GFN1-xTB (tight binding) gives Al3PAs2 (I-4m2) a polycrystalline shear modulus in the Voigt-Reuss-Hill approximation of 31.25 GPa, an aggregate Young's modulus Y (VRH) of 81.35 GPa, an elastic stiffness c11 of 118.0 GPa, an elastic stiffness c12 of 32.18 GPa, an elastic stiffness c13 of 54.66 GPa and an elastic stiffness c33 of 95.29 GPa. PET-MAD-S 1.6 (machine-learned potential) gives Na2Cu2CaBi2 (R-3m, No. 166) a polycrystalline shear modulus in the Voigt-Reuss-Hill approximation of 23.44 GPa, an aggregate Young's modulus Y (VRH) of 57.23 GPa, an elastic stiffness c11 of 93.57 GPa, an elastic stiffness c12 of 31.19 GPa, an elastic stiffness c13 of 15.45 GPa and an elastic stiffness c33 of 35.98 GPa. SevenNet-l3i5 (machine-learned potential) gives Cu2Sc3AlO8 (R-3m, No. 166) a polycrystalline shear modulus in the Voigt-Reuss-Hill approximation of 43.24 GPa, an aggregate Young's modulus Y (VRH) of 116.6 GPa, an elastic stiffness c11 of 197.7 GPa, an elastic stiffness c12 of 107.3 GPa, an elastic stiffness c13 of 82.29 GPa and an elastic stiffness c33 of 209.7 GPa. MACE-MPA-0 (machine-learned potential) gives ordered Sc0.2Al0.8N (Immm, No. 71) a polycrystalline shear modulus in the Voigt-Reuss-Hill approximation of 151.1 GPa, an aggregate Young's modulus Y (VRH) of 368.7 GPa, a polycrystalline Poisson's ratio ν (Hill average) of 0.220, a polycrystalline longitudinal sound velocity of 10.21 km/s, a polycrystalline transverse sound velocity of 6.117 km/s and a Debye temperature ΘD from the average sound velocity of 962.8 K. LDA gives AsSeCl (P21/m, No. 11) a polycrystalline shear modulus in the Voigt-Reuss-Hill approximation of 16.83 GPa, an aggregate Young's modulus Y (VRH) of 42.80 GPa, a median optical transition energy of 3.694 eV, a polycrystalline Poisson's ratio ν (Hill average) of 0.272 and a directional harmonic mean hole mass ⟨1/mh*⟩⁻¹ of 1.469 mₑ. SevenNet-l3i5+D3(BJ) (machine-learned potential) predicts that ZrGeO4 (I-4m2, No. 119) has a polycrystalline shear modulus in the Voigt-Reuss-Hill approximation of 48.29 GPa, an aggregate Young's modulus Y (VRH) of 132.2 GPa, an elastic stiffness c11 of 276.5 GPa, an elastic stiffness c12 of 95.22 GPa, an elastic stiffness c13 of 134.2 GPa and an elastic stiffness c33 of 238.7 GPa. PET-OMAD-S (machine-learned potential) predicts that Y2Hg2In (P4/mbm, No. 127) has a polycrystalline shear modulus in the Voigt-Reuss-Hill approximation of 28.33 GPa, an aggregate Young's modulus Y (VRH) of 74.53 GPa, an elastic stiffness c11 of 97.39 GPa, an elastic stiffness c12 of 42.58 GPa, an elastic stiffness c13 of 61.40 GPa and an elastic stiffness c33 of 79.98 GPa. PET-OMat-S+D3(BJ) (machine-learned potential) predicts that Ca2CrO3Cl (P4/nmm, No. 129) has a polycrystalline shear modulus in the Voigt-Reuss-Hill approximation of 48.95 GPa, an aggregate Young's modulus Y (VRH) of 123.3 GPa, an elastic stiffness c11 of 202.5 GPa, an elastic stiffness c12 of 66.22 GPa, an elastic stiffness c13 of 44.47 GPa and an elastic stiffness c33 of 103.6 GPa. PET-OMat-S (machine-learned potential) gives PuCo2 (Fd-3m) (remark: doubtful: the cell is unstable against strain in DFT) a polycrystalline shear modulus in the Voigt-Reuss-Hill approximation of 36.43 GPa, an aggregate Young's modulus Y (VRH) of 95.43 GPa, an elastic stiffness c11 of 138.2 GPa, an elastic stiffness c12 of 56.29 GPa, an elastic stiffness c44 of 33.69 GPa and a polycrystalline Poisson's ratio ν (Hill average) of 0.310. r²SCAN predicts that Cd2SeTe (P3m1) has a polycrystalline shear modulus in the Voigt-Reuss-Hill approximation of 14.10 GPa, an aggregate Young's modulus Y (VRH) of 38.28 GPa, an elastic stiffness c11 of 64.51 GPa, an elastic stiffness c12 of 37.27 GPa and an elastic stiffness c13 of 31.12 GPa. PET-OMat-S (machine-learned potential) predicts that H4MnNBr3 (P63, No. 173) (remark: not the ground state) has a polycrystalline shear modulus in the Voigt-Reuss-Hill approximation of 5.77 GPa, an aggregate Young's modulus Y (VRH) of 14.43 GPa, an elastic stiffness c11 of 26.56 GPa, an elastic stiffness c12 of 12.18 GPa, an elastic stiffness c13 of -3.95 GPa and an elastic stiffness c33 of 27.32 GPa. PET-OMAD-S+D3(BJ) (machine-learned potential) predicts that AlGeS3 (P-31m, No. 162) (lattice fixed to that of InGeS3) (remark: doubtful: a control may not isolate what it is meant to, or may not be quite as described) has a polycrystalline shear modulus in the Voigt-Reuss-Hill approximation of 16.26 GPa, an aggregate Young's modulus Y (VRH) of 39.97 GPa, an elastic stiffness c11 of 110.2 GPa, an elastic stiffness c12 of 25.27 GPa, an elastic stiffness c13 of 2.77 GPa and an elastic stiffness c33 of 19.02 GPa. SevenNet-l3i5 (machine-learned potential) gives BaPbIn4O8 (Pm, No. 6) a polycrystalline shear modulus in the Voigt-Reuss-Hill approximation of 13.90 GPa, an aggregate Young's modulus Y (VRH) of 37.50 GPa, a polycrystalline Poisson's ratio ν (Hill average) of 0.349, a polycrystalline longitudinal sound velocity of 3.293 km/s, a polycrystalline transverse sound velocity of 1.586 km/s and a Debye temperature ΘD from the average sound velocity of 195.6 K. SevenNet-0 (machine-learned potential) gives Sr6CSeCl6 (P4/mmm) (on the lattice of Sr6CTeCl6) a polycrystalline shear modulus in the Voigt-Reuss-Hill approximation of 16.91 GPa, an aggregate Young's modulus Y (VRH) of 42.83 GPa, an elastic stiffness c11 of 65.72 GPa, an elastic stiffness c12 of 10.29 GPa, an elastic stiffness c13 of 11.36 GPa and an elastic stiffness c33 of 78.88 GPa. PET-OMAD-S (machine-learned potential) predicts that Pb6ZnSTe6 (R3m, No. 160) has a polycrystalline shear modulus in the Voigt-Reuss-Hill approximation of 10.52 GPa, an aggregate Young's modulus Y (VRH) of 29.24 GPa, an elastic stiffness c11 of 50.60 GPa, an elastic stiffness c12 of 42.73 GPa, an elastic stiffness c13 of 36.52 GPa and an elastic stiffness c33 of 65.71 GPa. PET-OMat-S (machine-learned potential) gives Sn3Si4C3 (R3m, No. 160) a polycrystalline shear modulus in the Voigt-Reuss-Hill approximation of 45.95 GPa, an aggregate Young's modulus Y (VRH) of 116.7 GPa, an elastic stiffness c11 of 133.8 GPa, an elastic stiffness c12 of 41.73 GPa, an elastic stiffness c13 of 60.26 GPa and an elastic stiffness c33 of 186.8 GPa.